Computed values

[r2SCAN meta-GGA] monoclinic RbLi(NO₃)₂ (C2/c): conduction-band effective mass = 3.80 m0
[r2SCAN+U] monoclinic Zn₂NiF₆ (C2/m): conduction-band effective mass = 21.00 m0
[r2SCAN+rVV10] tetragonal Na₁₀Se₄S (I4/m): conduction-band effective mass = 0.28 m0
[r2SCAN+rVV10] triclinic C₁₅H₇FO₂ (P-1): conduction-band effective mass = 31.00 m0
[r2SCAN meta-GGA] tetragonal Na₅YMo₄O₁₆ (I4₁/a): conduction-band effective mass = 4.90 m0
[r2SCAN meta-GGA] trigonal Li₃DyP₂ (P-3m1): conduction-band effective mass = 0.33 m0
[r2SCAN+rVV10] orthorhombic stannous bromide (Pnma): conduction-band effective mass = 0.68 m0
[r2SCAN meta-GGA] orthorhombic Gd₅Y₃O₁₂ (I2₁2₁2₁): conduction-band effective mass = 0.67 m0
[r2SCAN+rVV10] monoclinic CsNbSBr₄ (C2): conduction-band effective mass = 2.00 m0
[r2SCAN+rVV10] RbNaZn2Sb2 (P-3m1): conduction-band effective mass = 0.09 m0
[r2SCAN+rVV10] V2SiTe4 (P21/c): conduction-band effective mass = 2.10 m0
[r2SCAN meta-GGA] orthorhombic EuThF₆ (Cmme): conduction-band effective mass = 16.00 m0
[r2SCAN meta-GGA] orthorhombic thallic phosphate (Cmcm): conduction-band effective mass = 0.34 m0
[r2SCAN+U+rVV10] orthorhombic FeH₂Cl₂ (Cccm): conduction-band effective mass = 40.00 m0
[r2SCAN+rVV10] C11H18Cl2N4OZn (P-1): conduction-band effective mass = 5.60 m0
[r2SCAN+rVV10] triclinic SnP₂O₃Cl₈ (P-1): conduction-band effective mass = 1.10 m0
[r2SCAN meta-GGA] cubic yttrium ruthenate (Fd-3m): conduction-band effective mass = 1.30 m0
[r2SCAN meta-GGA] Ce3ZnAlS7 (P63): conduction-band effective mass = 32.00 m0
[r2SCAN meta-GGA] AgCu2HS2O10 (C2/m): conduction-band effective mass = 6.30 m0
[r2SCAN+U] CuMgMn3O8 (C2/m): conduction-band effective mass = 1.20 m0
[r2SCAN meta-GGA] rhombohedral RbSb(SO₄)₂ (R32): conduction-band effective mass = 8.70 m0
[r2SCAN meta-GGA] monoclinic Na₂UTe₂O₁₀ (C2/m): conduction-band effective mass = 20.00 m0
[r2SCAN meta-GGA] orthorhombic LiBaClF₂ (Cmcm): conduction-band effective mass = 0.60 m0
[r2SCAN meta-GGA] orthorhombic Ca₂HfS₄ (Pbam): conduction-band effective mass = 0.63 m0